K2NiF4-type Ca₂SiO₄, titanium incorporated on the calcium sublattice, substitution level 1/10 by r²SCAN -> a 3.549 Å, c-axis lattice parameter 11.65 Å, average of the 9 shortest interatomic distances from the doping site 2.476 Å, per-atom volume change ΔV/V_0 -0.932 %
hexagonal In₃Ir₂Ti₃ (101̄0) (P6̄2m), t_film = 19.0 Å by PET-MAD-S 1.6 (machine-learned potential) -> surface energy 1.94 J/m^2
monoclinic CdAuKS₂ (P2/c) by GGA-PBEsol -> m_h* (harmonic average over directions) 0.889 m_e, Voigt–Reuss–Hill shear modulus 9.30 GPa, Hill Young's modulus E_H 24.67 GPa, Poisson's ratio (Voigt–Reuss–Hill average) 0.326, longitudinal sound speed in the polycrystalline material 2.580 km/s
monoclinic Ga₂AgSc₈ (C2/m), neutral vacant gallium site, 33-atom supercell by HISS -> density of electronic states g(E) within roughly 0.4 eV on either side of the Fermi level 0.704 states/eV per atom